crystal	system	functional	remark	result
amorphous In-Ga-Zn oxide (In:Ga:Zn = 10:1:1)	In atom (with a share of the trapped electrons; neighbours O at 2.16, 2.24, 2.26 and 2.28 Å; nearest metal In at 2.76 Å; 5.26 Å from the defect) at interstitial H (charge -1; as a hydroxyl; nearest metals Zn at 2.5 Å, In at 2.6 Å, In at 2.6 Å, In at 3.0 Å and In at 3.3 Å)	DFT (r2SCAN)	a learned potential made the glass; it may ionize in a larger cell; metals trap two of the electrons, and in HSE06 such forms are almost never as stable as charge +1	excess s-electron population in the atomic sphere over that of the same atom in the absence of the defect 0.21
Hf0.5Zr0.5O2 (polar orthorhombic, Pca2_1) co-doped with Gd on 12.5% and Si on 6.25% of cation sites, with charge-compensating vacancies on 3.12% of the O sublattice	zero external stress, random alloy modelled by one Hf13Zr13Gd4Si2O62 SQS	r2SCAN+rVV10	a more distorted form of the stress-free polar phase is lower	effective coordination number of Si 4.3; mean Si bond length 1.707 angstrom; effective coordination number of O 3.0; mean O bond length 2.080 angstrom